Formula	System	Functional	Remark	E_TS relative to the gas-phase reactant [eV]
loss of one H atom from adsorbed (CH₃)₂NNH₂ to the Mo(110) surface, leaving CH₃N(CH₂)NH₂* and H*, at a fluorine precoverage of 10.7 atoms per nm²	slab cell with a surface area of 1.12 nm²	optB88-vdW//rev-vdW-DF2	the same calculation in rev-vdW-DF2 missed its lab check on clean surfaces' barriers; the layer has a lower arrangement that the search missed; the barrier may be too high, as the path starts above the reactants' lowest state; the layer rearranges into a higher form than its reference, and a lower one may exist; any barrier to entering the layer is left out	-1.23
cleavage of HCHO* into HCO* and H* on the (0001) face of ruthenium predosed with 3.1 Me-amd per square nanometre	1.59 nm² cell, Me-amd: N,N'-dimethylacetamidinate	r2SCAN+rVV10//rev-vdW-DF2	the same calculation in rev-vdW-DF2 missed its lab check on clean surfaces' barriers; any barrier to entering the layer is left out	-1.35
dissociation of adsorbed CH₃CH(CH₃)OH to adsorbed CH₃C(CH₃)OH and H on Ir(111) with 3.1 preadsorbed acetylacetonate ligands per nm²	1.61 nm² cell, acac: acetylacetonate	RPBE//rev-vdW-DF2	the layer has a lower arrangement that the search missed; the layer rearranges into a higher form than its reference, and a lower one may exist; the search may have missed a lower arrangement of the layer; a lower path, on which other bonds change too, may exist; the barrier may be too low, as DFT didn't follow the whole path	3.23